DFT results

Calculations on As2 Ca4 S1 (Fd3̄m, #227) with r2SCAN+rVV10 yield a net magnetization of 0.00 Bohr magnetons per atom.

With r2SCAN, we obtain for Co1 Mg1 Ni1 (Imma, #74) a net magnetization of 0.69 Bohr magnetons per atom.

With r2SCAN+rVV10, we obtain for Bi1 S1 Sc2 (R3̄m, #166) a net magnetization of 0.00 Bohr magnetons per atom.

Calculations on Li4 Pr3 Sn4 (Immm, #71) with r2SCAN (remark: 4f moments left out) yield a net magnetization of 0.00 Bohr magnetons per atom.

Calculations on Ca3Hg (Pnma) with r2SCAN (remark: the magnetic order is undecided) yield a net magnetization of 0.01 Bohr magnetons per atom.

With r2SCANh, we obtain for ordered GeTe₀.₅Se₀.₅ (R3̄m, #166) a net magnetization of 0.00 Bohr magnetons per atom.

With r2SCAN, we obtain for orthorhombic BaCl₂ a net magnetization of 0.00 Bohr magnetons per atom.

Calculations on Ir1 Pm1 Si2 (Cmcm, #63) with r2SCAN (remark: 4f moments left out) yield a net magnetization of 0.00 Bohr magnetons per atom.